lead hafnium oxide (PbHfO3) [I4/m] | r²SCAN | relative total energy (P4mm phase taken as zero): 67.06 meV per atom
Ga5FeOs4 [P4/mmm] | PET-OMat-S (machine-learned potential) (remark: without LO-TO splitting) | top zone-centre optical mode: 223 cm⁻¹
chalcopyrite cadmium silicon diarsenide | SCAN | calculated Eg (direct): 1.018 eV [experiment: band gap 1.6 eV (chalcopyrite, 298 K)]
MnCa2I6 [P-31m], pressurized to 1 GPa | evGW0@r2SCAN | calculated band gap: 4.9 eV
CaAgAs [P-6m2] | PBEsol | D(E) averaged from about 0.2 eV below to about 0.2 eV above EF: 0.263 states/eV per atom | Fermi velocity averaged over the Fermi surface: 4.148 10⁵ m/s | modulus of rigidity (Hill average): 26.07 GPa | isotropic Young's modulus in the Voigt–Reuss–Hill (VRH) scheme: 68.38 GPa | elastic stiffness coefficient c11: 134.5 GPa | elastic stiffness coefficient c12: 78.12 GPa
post-aragonite strontium carbonate | PBEsol | lowest optical phonon frequency at Γ (imaginary shown as negative): -28.15 cm⁻¹
AgCuSc2O4 [P-6m2] | evGW0@r2SCAN | calculated Eg (direct): 3.540 eV
NiVSi [Pnma], ε_biax = -2% in the (010) plane | PBEsol | volume per atom: 12 A^3/atom
Ga8Te5Se3 [Pm], Pm order with 53% unlike pairs | B3PW91 (remark: doubtful: it includes the strain energy of another functional's geometry) | energy relative to the Pm ordering with 36% unlike pairs: -5.858 meV per atom
Co2Rh3V3 [Immm], pressurized to 4 GPa | PBEsol | a: 3.544 angstrom | b-axis lattice constant: 3.683 angstrom | c-axis length: 14.93 angstrom | calculated density: 9.878 g/cm3 | avg. NN distance rNN: 2.481 angstrom | shortest bond length from Co to its first coordination sphere: 2.413 angstrom
BiCaPO6 [P312] | PBEsol (remark: without LO-TO splitting) | top zone-centre optical mode: 698 cm⁻¹
Cr5Ru3 [Cmmm] | MACE-MPA-0 (machine-learned potential) | lowest optical phonon frequency at Γ (imaginary shown as negative): -37.40 cm⁻¹